crystal, symmetry, theory, result
La2Se3, "C2/c, #15", r2SCAN, mean bond length between the La site and its 6 nearest neighbours 3.024 Å
Li2CdZnSb2, R3m, LDA, formation energy -0.29 eV atom⁻¹
SrCaMgPSb, Cmc21, LDA, calculated electronic band gap 0.84 eV
L12 GeNi3, "Pm-3m, #221", PET-OMat-S (machine-learned potential), atomic volume 11.4 Å3/atom